| crystal | symmetry | theory | remark | highest zone-center phonon [cm⁻¹] |
|---|---|---|---|---|
| CdRhNiIn | F-43m | DFT-LDA | without LO-TO splitting | 201 |
| Ni2CuAl | I4/mmm | GGA-PBEsol | without LO-TO splitting | 335 |